First-principles data

diamond cubic Si, substitutional Co dopant, charge -2, spin 3/2, about Td symmetry, nucleus: Si with 4 Si at 2.35 to 2.36 Å, 5.94 Å from the atom with the most spin, mean of 12 alike by HSE06 (remark: sensitive to the k-mesh; the isotropic part lacks core polarization) => smallest-magnitude principal value of the ²⁹Si hyperfine tensor -4.53 MHz, median-magnitude eigenvalue of A(²⁹Si) -4.63 MHz, largest-magnitude principal value of the ²⁹Si hyperfine tensor -6.11 MHz